- monoclinic AgHg2InS4(010) [Cm, no. 8], 8.2 Å film: HSE06 electron affinity χ 4.1 eV
- zirconium(IV) oxide, (110)-cut slab, about 7 Å thick, with Hf for the outermost Zr: WC IP 6.1 eV
- trigonal Pb4Cd2Se5Te [P-3m1, no. 164]: PBEsol Hill shear modulus 26.21 GPa, aggregate Young's modulus Y (VRH) 68.17 GPa, C11 88.94 GPa, C12 37.98 GPa, C13 44.02 GPa
- monoclinic Ti2Mo3Si4(010) [P2_1/c, no. 14], 13.2 Å film: r²SCAN E_surf 2.2 J/m^2
- tetragonal Nb8Pd [I4/mmm, no. 139], neutral Pd on the Nb site (8-fold site), 27-atom cell: PBEsol density of states within about 0.4 eV of the Fermi energy 0.953 states/eV per atom
- orthorhombic Ta2Ti3Pt3 [Cmmm, no. 65]: HSE06 density of states within about 0.4 eV of the Fermi energy 0.717 states/eV per atom
- Mo3Se3STe2 [Cm]: r2SCAN+rVV10 (remark: doubtful) m_e* 0.66 m₀
- RuNi4 [Immm], (001) surface, 12.4 Å film: r²SCAN density of states within about 0.2 eV of the Fermi energy 1.285 states/eV per atom
- monoclinic SiSTe [P2_1/c, no. 14]: LDA median photon energy of the optical transitions 4.708 eV
- trigonal Ti2NbAl3 [P-3m1, no. 164]: PBEsol+DMFT maximum long-time d-shell magnetic moment in the paramagnetic phase 0.121 μ_B, largest unscreened (instantaneous) d-shell local moment 1.706 μ_B, quasiparticle mass renormalization 1.142
- rhombohedral NiCu3Al3 [R3m, no. 160]: SevenNet-0 (machine-learned potential) frequency of the lowest Γ-point optical mode (negative values denote imaginary frequencies) 56.52 cm⁻¹
- orthorhombic CuAsSe2(100) [Pna2_1, no. 33], 7.6 Å film: HSE06 E_surf 0.1 J/m^2